Calculated properties

r²SCAN+rVV10 run on unsupported (201) nanosheet comprising 12 cationic layers of antipolar Pbca-ZrO2, hkl relative to a 10.1 Å × 5.3 Å × 5.1 Å cell, unpassivated (remark: not checked against measurements) finished: mean surface M–(μ_2-O) bond distance = 2.06 Å, mean net Bader charge of surface O coordinated to 2 metal atoms = -1.33 e, mean surface M–(μ_3-O) bond distance = 2.14 Å, mean net Bader charge of surface O coordinated to 3 metal atoms = -1.31 e
r²SCAN+rVV10 run on unsupported (010) nanosheet of 12 cation layers taken from the θ polymorph of Al2O3 (C2/m), hkl relative to a 11.8 Å × 2.9 Å × 5.6 Å cell, unpassivated (remark: not checked against measurements) finished: mean surface M–(μ_2-O) bond distance = 1.75 Å, mean net Bader charge of surface O coordinated to 2 metal atoms = -1.62 e, mean surface M–(μ_3-O) bond distance = 1.85 Å, mean net Bader charge of surface O coordinated to 3 metal atoms = -1.66 e